DFT results

1. amorphous InGaZnO4 of low density (4.75 g/cm³), O atom (bonded to 2 In and 1 Zn; 3.71 Å from the defect) at interstitial H (charge +1; as a hydroxyl; nearest metals Ga at 2.5 Å, In at 2.8 Å, In at 2.9 Å, In at 3.0 Å and In at 3.0 Å): LAK on r2SCAN geometries (remark: such values missed their lab check; a learned potential made the glass; includes a lasting rearrangement of the glass; the sign means little, as η is near 1) ¹⁷O C_Q -3.71 MHz